Simulation summary

- beta-Si3N4, N antisite on the Si site (NSi), charge 0, spin 1/2, about C1 symmetry, nucleus: N with 3 N at 1.41 to 1.44 Å, part of the defect and with the most spin: r2SCAN on HSE06 geometries ¹⁴N nuclear quadrupole coupling constant -5.84 MHz, site spin magnetisation (Voronoi-cell integration) 0.437 electrons
- BN (F-43m), N vacancy complexed with the B vacancy (VN–VB), charge +2, spin 1, about C3v symmetry, nucleus: N with 3 B at 1.52 to 1.53 Å, with the most spin, mean of 3 alike: r2SCAN on HSE06 geometries ¹⁴N nuclear quadrupole coupling constant 1.69 MHz, site spin magnetisation (Voronoi-cell integration) 0.526 electrons
- wurtzite GaN (P6_3mc), Ga vacancy complexed with Mg substituting for Ga (VGa–MgGa), charge -1, spin 3/2, about C1 symmetry, nucleus: N with 3 Ga at 1.93 Å, 3.51 Å from the atom with the most spin: r2SCAN on HSE06 geometries ¹⁴N nuclear quadrupole coupling constant 3.33 MHz, site spin magnetisation (Voronoi-cell integration) 0.742 electrons
- wurtzite AlN, C substituting for Al (CAl), charge +2, spin 1/2, about Cs symmetry, nucleus: N with 4 Al at 1.87 to 1.91 Å, 2.89 Å from the atom with the most spin, mean of 2 alike: r2SCAN on HSE06 geometries ¹⁴N nuclear quadrupole coupling constant 0.11 MHz, site spin magnetisation (Voronoi-cell integration) 0.044 electrons
- Si2N2O (Cmc2_1), Si vacancy complexed with the O vacancy (VSi–VO), charge -1, spin 1/2, about C1 symmetry, nucleus: N with 3 Si at 1.71 to 1.76 Å, 2.66 Å from the atom with the most spin: r2SCAN on HSE06 geometries ¹⁴N nuclear quadrupole coupling constant -2.07 MHz, site spin magnetisation (Voronoi-cell integration) 0.044 electrons
- monoclinic HfO2, N substituting for O complexed with F substituting for O (NO–FO), charge -1, spin 1/2, on the O site with 4 Hf at a mean 2.20 Å and the O site with 3 Hf at a mean 2.08 Å, about C1 symmetry, nucleus: N with 4 Hf at 2.11 to 2.19 Å, part of the defect, 4.56 Å from the atom with the most spin: r2SCAN on HSE06 geometries ¹⁴N nuclear quadrupole coupling constant 0.44 MHz, site spin magnetisation (Voronoi-cell integration) 0.001 electrons